{"compound": "SrMg3ZnO5", "space_group": "Cm", "method": "MACE-MPA-0 (machine-learned potential)", "B0 [GPa]": 88}
{"compound": "Sr3V2O5H2", "space_group": "Immm", "method": "PET-OMat-S (machine-learned potential)", "remark": "not the ground state", "B0 [GPa]": 112}
{"compound": "VWTaC3", "space_group": "P3m1", "method": "PET-OMAD-S (machine-learned potential)", "B0 [GPa]": 317}
{"compound": "Sr5Si4", "space_group": "C2/m", "method": "PBEsol", "B0 [GPa]": 38}